Computed values

| Crystal | Symmetry | Case | Theory | Result |
|---|---|---|---|---|
| Ir5AuZn6 | #71 | neutral v_Ir defect (site 1 of 3), calculated in a cell of 24 atoms | PBEsol | density of states within about 0.4 eV of the Fermi level 0.564 states/eV per atom |
| La8AsTe4S3 | #166 | neutral As_i defect, calculated in a cell of 32 atoms | HISS | density of states within about 0.4 eV of the Fermi level 0.321 states/eV per atom |
| ZrTiPdIn | #99 | neutral v_In defect, calculated in a cell of 32 atoms | HSE06 | density of states within about 0.4 eV of the Fermi level 0.861 states/eV per atom |
| NbMo4SSe9 | - | neutral Nb_Mo defect (next to 6 Se) in a sheet, calculated in a cell of 30 atoms | vdW-DF-C09 | density of states within about 0.4 eV of the Fermi level 0.484 states/eV per atom |
| Co2HfSi2 | #139 | Ge_Co defect, 1 out of 10 | r2SCAN | density of states within about 0.4 eV of the Fermi level 0.498 states/eV per atom |
| W3VS5Se3 | Pm | - | rev-vdW-DF2 | density of states within about 0.4 eV of the Fermi level 0.288 states/eV per atom |
| Ca2Mg25Sc18Ru9 | #65 | dopant pair: middle | optPBE-vdW | density of states within about 0.4 eV of the Fermi level 0.500 states/eV per atom |
| Pt2AuSn4 | R-3m | In substituting for Sn (6-fold site), 1 in 16 | HSE06 | density of states within about 0.4 eV of the Fermi level 0.286 states/eV per atom |
| TiPt2SSe5 | #156 | neutral v_Se defect (site 2 of 5), calculated in a cell of 36 atoms | HSE06+D3(BJ) | density of states within about 0.4 eV of the Fermi level 0.156 states/eV per atom |
| AgAuSn | F-43m | neutral Sn-on-Ag antisite, 24-atom cell | r2SCAN | density of states within about 0.4 eV of the Fermi level 0.352 states/eV per atom |
| Sr6AgIn | #12 | neutral In_Sr defect (13-fold site), calculated in a cell of 32 atoms | PBEsol | density of states within about 0.4 eV of the Fermi level 0.956 states/eV per atom |
| BaRu2BP | #107 | neutral v_B defect, calculated in a cell of 25 atoms | HSEsol | density of states within about 0.4 eV of the Fermi level 0.310 states/eV per atom |
| YAg2Si2 | I4/mmm | - | LDA | density of states within about 0.4 eV of the Fermi level 0.244 states/eV per atom |
| SrYZn2Ga2 | #164 | neutral Ga_Y defect, calculated in a cell of 24 atoms | HSE06 | density of states within about 0.4 eV of the Fermi level 0.367 states/eV per atom |
| In4GaAlSb6 | #25 | Cd_In defect (site 2 of 4), 1 out of 8 | LDA | density of states within about 0.4 eV of the Fermi level 0.440 states/eV per atom |
| TaAlCo3Cu | #160 | - | PBEsol | density of states within about 0.4 eV of the Fermi level 1.072 states/eV per atom; spin polarisation near the Fermi level -27.85 %; largest spin moment on one atom 0.523 μB; energy of mixing from TaAlCo4 and TaAlCu4 in the F-43m structure 24.21 meV/atom |